First-principles data

Calculations on Pt₂Al [Pmma, orthorhombic] (relaxed using the r2SCAN functional, b the shortest axis and a the longest) with r2SCAN yield a (ρ₀λ)_a, constant mean free path of 48.7 ×10⁻¹⁶ Ω m², a ρ₀λ product along b (constant mean free path approximation) of 40.7 ×10⁻¹⁶ Ω m², a (ρ₀λ)_c, constant mean free path of 69.4 ×10⁻¹⁶ Ω m² and a ρ×λ figure of merit (constant mean free path, from the isotropic average of the conductivity tensor) of 50.4 ×10⁻¹⁶ Ω m². With r2SCAN, we obtain for Cu2ZnGeTe4 [I-42m] (r2SCAN structure) (remark: without dispersion, so weakly bound layers or chains may lie too far apart; its Fermi surface is small, so slight doping could change this greatly; it has a gap, or nearly one, in some functional, so may be no metal) a (ρ₀λ)_a, constant mean free path of 551 ×10⁻¹⁶ Ω m², a (ρ₀λ)_c, constant mean free path of 574 ×10⁻¹⁶ Ω m² and a ρ×λ figure of merit (constant mean free path, from the isotropic average of the conductivity tensor) of 559 ×10⁻¹⁶ Ω m². Calculations on LaAl [Cmcm, orthorhombic] (DFT structure at the r2SCAN level, a axis longest and c shortest) with LAK yield a (ρ₀λ)_a, constant mean free path of 57.7 ×10⁻¹⁶ Ω m², a ρ₀λ product along b (constant mean free path approximation) of 37.4 ×10⁻¹⁶ Ω m², a (ρ₀λ)_c, constant mean free path of 28.3 ×10⁻¹⁶ Ω m² and a ρ×λ figure of merit (constant mean free path, from the isotropic average of the conductivity tensor) of 37.8 ×10⁻¹⁶ Ω m². With PBEsol, we obtain for ScNi4As2 [P42/mnm] (r2SCAN structure) a (ρ₀λ)_a, constant mean free path of 24.5 ×10⁻¹⁶ Ω m², a (ρ₀λ)_c, constant mean free path of 10.8 ×10⁻¹⁶ Ω m² and a ρ×λ figure of merit (constant mean free path, from the isotropic average of the conductivity tensor) of 17.2 ×10⁻¹⁶ Ω m².